Calculated properties

| Crystal | Case | Theory | Remark | Longitudinal wave velocity along the c axis at constant electric displacement [km/s] |
|---|---|---|---|---|
| wurtzite AlN with 8.33% Mg and 8.33% Zr on the cation sublattice | (0001) layer biaxially strained by +1%, one Al40Mg4Zr4N48 quasirandom cell, no configurational averaging | r²SCAN | not checked against measurements | 9.63 |
| wurtzite AlN | (0001) film at -1% biaxial strain | r²SCAN | not checked against measurements | 11.44 |